the aqueous equilibrium [Bi(C2O4)(H2O)6]⁺ + C2O4²⁻ ⇌ [Bi(C2O4)2(H2O)4]⁻ + 2 H2O, ligand, in any protonation state: oxalate by ωB97M-V/SMD//B3LYP-D4 with 12 explicit outer waters (remark: this method missed its lab check; the method's mean absolute error on like measurements is 2.5 log units) => log10 of the association constant at 25 °C 5.3, ΔG° of reaction at 25 °C -30.1 kJ/mol